Computed values

harmonic transition-state theory on r²SCAN+rVV10//rev-vdW-DF2 predicts that surface decomposition of CHOH* to COH* + H* on the Si termination of tetragonal-phase MoSi₂(112) (remark: the same calculation in rev-vdW-DF2 missed its lab check on barriers) has a log₁₀(k_−1/s⁻¹), reverse step, per site with θ = 1 for each reacting adsorbate, T = 300 °C of 2.3.
harmonic transition-state theory on rev-vdW-DF2 predicts that loss of one H from SiHOC(CH₃)(CHC(CH₃)(O))* to form SiOC(CH₃)(CHC(CH₃)(O))* and H* on rhodium (211) (remark: this method missed its lab check on barriers) has a log₁₀(k_−1/s⁻¹), reverse step, per site with θ = 1 for each reacting adsorbate, T = 300 °C of 4.4.
harmonic transition-state theory on optB88-vdW//rev-vdW-DF2 gives the reaction SiH3SiH2* → SiH3* + SiH2* on Si/Ti-terminated C54-TiSi2(131) (axes a < b < c) (remark: the same calculation in rev-vdW-DF2 missed its lab check on barriers) a log₁₀(k_−1/s⁻¹), reverse step, per site with θ = 1 for each reacting adsorbate, T = 300 °C of 5.7.
harmonic transition-state theory on RPBE//rev-vdW-DF2 gives the reaction RuO(CH2CHCHCH2)* → RuO* + CH2CHCHCH2* on Ru(10-15) (remark: the path may not begin at the reactant's pose; no saddle, as the path falls straight to the products) a log₁₀(k_−1/s⁻¹), reverse step, per site with θ = 1 for each reacting adsorbate, T = 300 °C of 4.3.
harmonic transition-state theory on optB88-vdW//rev-vdW-DF2 predicts that AlHI₂* → AlHI* + I* on Cu(111) (remark: the same calculation in rev-vdW-DF2 missed its lab check on barriers; an adsorbate has partly split) has a log₁₀(k_−1/s⁻¹), reverse step, per site with θ = 1 for each reacting adsorbate, T = 300 °C of 12.1.
harmonic transition-state theory on RPBE//rev-vdW-DF2 predicts that the splitting of an adsorbed C₂H₆ molecule into 2 CH₃ adspecies on Mo(321) has a log₁₀(k_−1/s⁻¹), reverse step, per site with θ = 1 for each reacting adsorbate, T = 300 °C of -10.7 and a log10 of the reactive sticking coefficient at 300 °C of -18.0.
harmonic transition-state theory on optB88-vdW//rev-vdW-DF2 predicts that the surface step MoOCl₄* + H* ⟶ MoOCl₃* + HCl* on Mo₅Si₃(110) terminated by Si (remark: the same calculation in rev-vdW-DF2 missed its lab check on barriers; a bond is so stretched that an adsorbate may be little more than its pieces) has a log₁₀(k_−1/s⁻¹), reverse step, per site with θ = 1 for each reacting adsorbate, T = 300 °C of -0.1.
harmonic transition-state theory on optB88-vdW//rev-vdW-DF2 gives the reaction NH3* + I* → NH2* + HI* on Mo/N-terminated β-Mo2N(001) (remark: the same calculation in rev-vdW-DF2 missed its lab check on barriers) a log₁₀(k_−1/s⁻¹), reverse step, per site with θ = 1 for each reacting adsorbate, T = 300 °C of 10.7.
harmonic transition-state theory on r²SCAN+rVV10//rev-vdW-DF2 predicts that the reaction Cu(hfac)(vtms)* → Cu(vtms)* + hfac* on Al-terminated θ-CuAl2(001) (hfac: hexafluoroacetylacetonate, vtms: vinyltrimethylsilane, SiC5H12) (remark: the same calculation in rev-vdW-DF2 missed its lab check on barriers; the surface itself rearranges; the barrier may be too low, as DFT didn't follow the whole path; it probably has a faster way to split) has a log₁₀(k_−1/s⁻¹), reverse step, per site with θ = 1 for each reacting adsorbate, T = 300 °C of 2.0.
harmonic transition-state theory on RPBE//rev-vdW-DF2 predicts that the reaction Ru(cyclo[C(CHCH3)CHCHCHCH])(EtCp)* → Ru(EtCp)* + cyclo[C(CHCH3)CHCHCHCH]* on Al-terminated RuAl(100) has a log₁₀(k_−1/s⁻¹), reverse step, per site with θ = 1 for each reacting adsorbate, T = 300 °C of -0.6.
harmonic transition-state theory on r²SCAN+rVV10//rev-vdW-DF2 predicts that the elementary step CH₃NH₂* + * → CH₃* + NH₂* on Si-terminated NbSi₂(101̄2) (remark: the same calculation in rev-vdW-DF2 missed its lab check on barriers) has a log₁₀(k_−1/s⁻¹), reverse step, per site with θ = 1 for each reacting adsorbate, T = 300 °C of -12.5 and a log10 of the reactive sticking coefficient at 300 °C of -5.9.
harmonic transition-state theory on RPBE//rev-vdW-DF2 gives the reaction Si2Cl6* → SiCl2SiCl3* + Cl* on Si-terminated PtSi(011) (axes b < a < c) a log₁₀(k_−1/s⁻¹), reverse step, per site with θ = 1 for each reacting adsorbate, T = 300 °C of -6.5 and a log10 of the reactive sticking coefficient at 300 °C of -15.4.
harmonic transition-state theory on optB88-vdW//rev-vdW-DF2 predicts that AlH₃I(ads) → AlH₃(ads) + I(ads) on Al-terminated γ-TiAl(110) (remark: the same calculation in rev-vdW-DF2 missed its lab check on barriers) has a log₁₀(k_−1/s⁻¹), reverse step, per site with θ = 1 for each reacting adsorbate, T = 300 °C of 11.8.
harmonic transition-state theory on r²SCAN+rVV10//rev-vdW-DF2 gives the reaction NiCl2* + SiH3* → NiCl* + SiH3Cl* on Ni/Si-terminated NiSi(111) (remark: the same calculation in rev-vdW-DF2 missed its lab check on barriers; further bonds break past the saddle) a log₁₀(k_−1/s⁻¹), reverse step, per site with θ = 1 for each reacting adsorbate, T = 300 °C of 13.1.
harmonic transition-state theory on rev-vdW-DF2 gives CNH(ads) → NH(ads) + C(ads) on Si-terminated TaSi₂(101̄2) (remark: this method missed its lab check on barriers; the surface itself rearranges; the barrier may be far too high, as the path may not begin at the reactant's lowest pose) a log₁₀(k_−1/s⁻¹), reverse step, per site with θ = 1 for each reacting adsorbate, T = 300 °C of -1.2.
harmonic transition-state theory on RPBE//rev-vdW-DF2 predicts that the Langmuir–Hinshelwood step TiI* + H* → Ti* + HI* on Al-terminated Al₃Ti(110) has a log₁₀(k_−1/s⁻¹), reverse step, per site with θ = 1 for each reacting adsorbate, T = 300 °C of 12.7.